Simulation summary

Calculations on Ca$_{2}$HgZnSe$_{4}$ in R3m with PBEsol yield a calculated smallest direct gap of 0.597 eV.
With HSE06, we obtain for Cs3NaMoWO8 in P3m1 a calculated smallest direct gap of 6.245 eV.
Calculations on La4Sb2S3 in P-3m1 with DSH+SOC yield a calculated smallest direct gap of 1.353 eV.
With AM05, we obtain for 2H delafossite silver aluminate (+2.25% shear strain between [11-20] and [0001]) a calculated smallest direct gap of 2.529 eV.
Calculations on SrLa2S2F4 in I4/mmm with HISS+SOC yield a calculated smallest direct gap of 3.066 eV, a harmonic mean of the directional hole effective masses of 0.586 mₑ, an isotropic shear modulus μ (Hill approximation) of 49.80 GPa, a Young's modulus E in the Hill approximation of 127.0 GPa, an elastic constant C$_{11}$ of 164.3 GPa and an elastic constant C$_{12}$ of 56.56 GPa.
With AM05, we obtain for AlBN$_{2}$ in P3m1 (at 2 GPa) a calculated smallest direct gap of 5.099 eV.
With LDA, we obtain for BaCaMgTe$_{3}$ in Cmcm (+3% biaxial strain in the (100) plane, other dimensions held) a calculated smallest direct gap of 1.643 eV.
Calculations on InAl$_{3}$N$_{4}$ in Amm2 (+3% biaxial strain in the (001) plane, other dimensions held) with r²SCAN+D3(BJ) yield a calculated smallest direct gap of 2.210 eV.
Calculations on AgH$_{4}$MoNSe$_{4}$ in I-4 with HSE06+D3 yield a calculated smallest direct gap of 1.927 eV.
With TASK, we obtain for rhombohedral Bi2Te3 in R-3m (at 4.5 GPa) a calculated smallest direct gap of 0.608 eV. Measurements on Bi2Te3 (R-3m) at ambient pressure find a smallest direct gap of 0.18 eV.
With HSE06+D3, we obtain for orthorhombic bismuth sulfide (+2.4% shear strain between [010] and [100]) a calculated smallest direct gap of 2.133 eV, an E$_{strained}$ − E$_{unstrained}$ of 0.208 meV atom⁻¹ and a τ of 0.093 GPa. In experiments on Bi2S3 (Pnma), the smallest direct gap is 1.7 eV (electrodeposited film).
Calculations on AuCuSc$_{2}$O$_{4}$ in P-6m2 (at 4 GPa) with GLLB-SC yield a calculated smallest direct gap of 3.913 eV.
Calculations on GaAlB$_{2}$N$_{4}$ in Pm with GW (G₀W₀@r²SCAN) yield a calculated smallest direct gap of 5.763 eV.
Calculations on Ga2PbBr6 in R3 with rSCAN yield a calculated smallest direct gap of 2.913 eV.
Calculations on RbInSbH in P3m1 (on the lattice of RbGaSbH) with LDA yield a calculated smallest direct gap of 1.308 eV.
With PBEsol, we obtain for BaSr$_{3}$SbBr$_{5}$ in Imm2 (-2.4% biaxial strain in the (010) plane) a calculated smallest direct gap of 1.166 eV.
With GW (G₀W₀@PBEsol), we obtain for NbIrPb in F-43m a calculated smallest direct gap of 1.845 eV.
With PBE0, we obtain for GaBP$_{2}$ in P-4m2 (+1.2% biaxial strain in the (110) plane) a calculated smallest direct gap of 2.112 eV.
With r²SCAN, we obtain for InBN$_{2}$ in P-4m2 (-0.75% biaxial strain in the (110) plane) a calculated smallest direct gap of 1.149 eV.
Calculations on aluminum sulfide in C2/m with EV93 yield a calculated smallest direct gap of 2.098 eV. Measurements on Al2S3 (α, P61) find a band gap of 4.1 eV (300 K).
Calculations on Ag$_{2}$HgGeSe$_{4}$ in I-42m with HSE06 yield a calculated smallest direct gap of 0.540 eV and a harmonic mean of the directional hole effective masses of 0.175 mₑ.
With HSE06, we obtain for MgZn2In2Se6 in P1 (-2% biaxial strain in the (100) plane) a calculated smallest direct gap of 1.909 eV, an E$_{strained}$ − E$_{unstrained}$ of 4.618 meV atom⁻¹ and a mean in-plane stress σ$_{∥}$ (positive = tensile) of -1.406 GPa.
Calculations on Ti$_{3}$SeS$_{5}$ in R3 (on the lattice of Zr3SeS5) with GW (G₀W₀@r²SCAN) yield a calculated smallest direct gap of 1.280 eV.
Calculations on CsK$_{2}$RbAu$_{2}$P$_{2}$ in Pm (+2% biaxial strain in the (001) plane) with DD-RSH-CAM yield a calculated smallest direct gap of 1.954 eV.
With LDA, we obtain for BaYAgSe$_{3}$ in Cmcm (on the lattice of BaYAgTe3) a calculated smallest direct gap of 1.452 eV.
Calculations on NaAuBaTeSe in P2 with HSE06 yield a calculated smallest direct gap of 3.076 eV.
Calculations on spinel cadmium aluminate with r²SCAN yield a calculated smallest direct gap of 3.417 eV.
With r²SCAN, we obtain for In$_{4}$AsPSb$_{2}$ in Cm (+3.6% shear strain between [010] and [100]) (remark: doubtful: the gap is so narrow that the bands may be crossed or inverted) a calculated smallest direct gap of 0.037 eV.
With PBEsol+D3(BJ), we obtain for cubic spinel cadmium indate a calculated smallest direct gap of 1.015 eV.
Calculations on wurtzite cadmium selenide with TPSS yield a calculated smallest direct gap of 0.826 eV. Experiment gives it a band gap of 1.7 eV (hexagonal).
Calculations on ScInN$_{2}$ in P-4m2 (-1.5% uniaxial strain along [001]) with sX-LDA yield a calculated smallest direct gap of 2.507 eV.
With HSE06, we obtain for AgCNS in C2/c (at 12 GPa) a calculated smallest direct gap of 3.047 eV.